{"compound": "Au6CuAl2(010) slab", "space_group": "Fmmm", "system": "slab thickness = 11.2 Å", "method": "DFT-PBEsol", "specific surface energy [J/m^2]": 0.89}